Calculated properties

With ωB97M-V/SMD//B3LYP-D4, we obtain for the third transition state in the aqueous cleavage of the Ge-Ge bond of GeH(GeH3)2-GeH3 (a cluster model of germanium) by water (3 further explicit waters, in pure water, direct path with no adduct; at this point: H transfer) an intrinsic atomic orbital (IAO) charge on the Ge center of 0.53 e and an IAO atomic charge on the departing Ge atom of -0.18 e.

With ωB97M-V/SMD//B3LYP-D4, we obtain for the third transition state in the aqueous oxidation of the Ge-Si bond of Ge(GeH3)(SiH3)(OH)-SiH3 (a cluster model of SiGe) by HO2⁻ (3 further explicit waters, etchant at 1 mol/L, multistep oxidation; at this point: Ge-O forms and O-O breaks) an intrinsic atomic orbital (IAO) charge on the Ge center of 0.02 e, an IAO atomic charge on the departing Si atom of 1.01 e and a forming-bond Ge–O Wiberg index of 0.12.

Calculations on the first intermediate in the aqueous cleavage of the Ge-Ge bond of GeH(GeH3)2-GeH3 (a cluster model of germanium) by water (3 further explicit waters, in pure water, direct path with no adduct; at this point: with the bond broken and a new group on the center) with ωB97M-V/SMD//B3LYP-D4 yield an intrinsic atomic orbital (IAO) charge on the Ge center of 0.54 e, an IAO atomic charge on the departing Ge atom of -0.32 e and a Wiberg bond index (WBI) for the new Ge-O bond of 0.67.

Calculations on the intermediate species in Ge–Si bond rupture through attack of HF$_2$⁻ on GeH$_2$(OH)-SiH$_3$ (a molecular model of SiGe) in aqueous medium (3 further explicit waters, etchant at 1 mol/L, direct path with no adduct; at this point: with the bond broken and a new group on the center) with ωB97M-V/SMD//B3LYP-D4 yield an intrinsic atomic orbital (IAO) charge on the Ge center of 1.24 e, an IAO atomic charge on the departing Si atom of -0.28 e and a Wiberg bond index (WBI) for the new Ge-F bond of 0.57.

Calculations on the intermediate in the aqueous cleavage of the Ge-Si bond of GeH(OH)2-SiH3 (a cluster model of SiGe) by water (3 further explicit waters, in pure water, direct path with no adduct; at this point: with the bond broken and a new group on the center) with ωB97M-V/SMD//B3LYP-D4 yield an intrinsic atomic orbital (IAO) charge on the Ge center of 1.50 e and an IAO atomic charge on the departing Si atom of -0.24 e.

Calculations on the second TS of H$_3$PO$_4$-promoted hydrolytic Ge–Si bond scission in aqueous Ge(SiH$_3$)(OH)$_2$-SiH$_3$ (a molecular model of SiGe) (3 further explicit waters, etchant at 1 mol/L, direct path with no adduct; at this point: H transfer) with ωB97M-V/SMD//B3LYP-D4 yield an intrinsic atomic orbital (IAO) charge on the Ge center of 1.34 e and an IAO atomic charge on the departing Si atom of -0.26 e.

With ωB97M-V/SMD//B3LYP-D4, we obtain for the second intermediate in the aqueous cleavage of the Ge-Ge bond of Ge(GeH3)(OH)2-GeH3 (a cluster model of germanium) by HF with HCl (3 further explicit waters, etchant at 1 mol/L, its parts already together, associative path; at this point: with the bond broken and a new group on the center) an intrinsic atomic orbital (IAO) charge on the Ge center of 1.39 e, an IAO atomic charge on the departing Ge atom of -0.30 e and a Wiberg bond index (WBI) for the new Ge-F bond of 0.62.

With ωB97M-V/SMD//B3LYP-D4, we obtain for the second transition state in the aqueous cleavage of the Ge-Ge bond of GeH2(GeH3)-GeH3 (a cluster model of germanium) by NH2O⁻ (3 further explicit waters, etchant at 1 mol/L, direct path with no adduct; at this point: H transfer) an intrinsic atomic orbital (IAO) charge on the Ge center of 0.68 e and an IAO atomic charge on the departing Ge atom of -0.02 e.

With ωB97M-V/SMD//B3LYP-D4, we obtain for the fourth intermediate in the aqueous oxidation of the Ge-Sn bond of GeF3-SnH3 (a cluster model of GeSn) by H2O2 (3 further explicit waters, etchant at 1 mol/L, multistep oxidation; at this point: with the bond broken and nothing in its place) an intrinsic atomic orbital (IAO) charge on the Ge center of 1.00 e and an IAO atomic charge on the departing Sn atom of 1.09 e.

With ωB97M-V/SMD//B3LYP-D4, we obtain for the third transition state in the aqueous oxidation of the Ge-Si bond of GeH(GeH3)2-SiH3 (a cluster model of SiGe) by HO2⁻ (3 further explicit waters, etchant at 1 mol/L, multistep oxidation; at this point: Ge-O forms and O-O breaks) an intrinsic atomic orbital (IAO) charge on the Ge center of -0.36 e, an IAO atomic charge on the departing Si atom of 1.03 e and a forming-bond Ge–O Wiberg index of 0.12.

With ωB97M-V/SMD//B3LYP-D4, we obtain for the intermediate in the aqueous cleavage of the Ge-Si bond of GeH(SiH3)2-SiH3 (a cluster model of SiGe) by OH⁻ (3 further explicit waters, etchant at 1 mol/L, direct path with no adduct; at this point: with the bond broken and a new group on the center) an intrinsic atomic orbital (IAO) charge on the Ge center of 0.46 e, an IAO atomic charge on the departing Si atom of -0.27 e and a Wiberg bond index (WBI) for the new Ge-O bond of 0.72.

With ωB97M-V/SMD//B3LYP-D4, we obtain for the second transition state in the aqueous cleavage of the Ge-Ge bond of Ge(GeH3)(SiH3)(OH)-GeH3 (a cluster model of SiGe) by HF2⁻ (3 further explicit waters, etchant at 1 mol/L, direct path with no adduct; at this point: Ge-F forms and 3 H transfers) an intrinsic atomic orbital (IAO) charge on the Ge center of 0.95 e, an IAO atomic charge on the departing Ge atom of -0.42 e and a forming-bond Ge–F Wiberg index of 0.20.

Calculations on the intermediate in the aqueous cleavage of the Ge-Si bond of Ge(OSiH3)2(SiH3)-SiH3 (a cluster model of SiGe under its native oxide) by water (3 further explicit waters, in pure water, direct path with no adduct; at this point: with the bond broken and a new group on the center) with ωB97M-V/SMD//B3LYP-D4 yield an intrinsic atomic orbital (IAO) charge on the Ge center of 1.30 e and an IAO atomic charge on the departing Si atom of -0.21 e.

With ωB97M-V/SMD//B3LYP-D4, we obtain for the fourth transition state in the aqueous cleavage of the Ge-O bond of GeF3-OSiH3 (a cluster model of SiGe's oxide) by H2O2 (keeping its O-O bond) (3 further explicit waters, etchant at 1 mol/L, associative path; at this point: Ge-O breaks) an intrinsic atomic orbital (IAO) charge on the Ge center of 1.88 e and an IAO atomic charge on the departing O atom of -0.88 e.

With ωB97M-V/SMD//B3LYP-D4, we obtain for the second intermediate in the aqueous oxidation of the Ge-Si bond of Ge(SiH3)(OH)2-SiH3 (a cluster model of SiGe) by H2O2 (3 further explicit waters, etchant at 1 mol/L, multistep oxidation; at this point: with the bond broken and nothing in its place) an intrinsic atomic orbital (IAO) charge on the Ge center of 0.39 e and an IAO atomic charge on the departing Si atom of 1.02 e.

With ωB97M-V/SMD//B3LYP-D4, we obtain for the transition state in the aqueous cleavage of the Ge-Si bond of Ge(SiH3)2F-SiH3 (a cluster model of SiGe) by F⁻ (3 further explicit waters, etchant at 1 mol/L, direct path with no adduct; at this point: Ge-F forms, Ge-O forms, Ge-Si breaks and H transfer) an intrinsic atomic orbital (IAO) charge on the Ge center of 0.93 e and an IAO atomic charge on the departing Si atom of -0.08 e.